Calculated properties

* monoclinic MnPdS3Se [No. 8], uniaxial [010] strain of +0.8%: M06-SX largest spin moment on one atom 3.757 μB